compound & symmetry & case & functional & remark & ZFS parameter D (spin-spin only) [MHz] & magnitude of the transverse zero-field splitting from dipolar spin-spin coupling alone [MHz] \\
\hline
C & Fd-3m & vacancy of C next to interstitial H, charge -1, spin 1, about C3v symmetry & r2SCAN on HSE06 geometries & such values missed their lab check; not corrected for spin contamination & 3078 & 0.00 \\
alpha-quartz SiO2 & P3221 & vacancy of Si next to interstitial H, charge +1, spin 1, about C1 symmetry & PBEsol on HSE06 geometries & such values missed their lab check; not corrected for spin contamination; values under 150 MHz may be the supercell's & 53704 & 46 \\
4H-SiC & P63mc & vacancy of C next to a vacancy of Si, 4H polytype, charge 0, spin 1, on the hexagonal site of Si and the quasi-cubic site of C, about Cs symmetry & PBEsol on HSE06 geometries & such values missed their lab check; the ground state is unsure; not corrected for spin contamination; values under 150 MHz may be the supercell's & 1620 & 50 \\
diamond cubic Si & - & B–vacancy pair, charge -1, spin 1, about C3v symmetry & HSE06 & such values missed their lab check; not corrected for spin contamination & 822 & 0.00 \\
corundum (Al$_2$O$_3$) & - & N dopant on an O site next to a N dopant on an O site, charge +2, spin 1, about C1 symmetry & PBEsol on HSE06 geometries & such values missed their lab check; not corrected for spin contamination; values under 150 MHz may be the supercell's & 16848 & 146 \\